GW (G0W0 from r2SCAN) run on Ag1 Cd1 Ge1 Li1 Se3 Te1 [P1, no. 1] finished: calculated VBM–CBM gap = 1.6 eV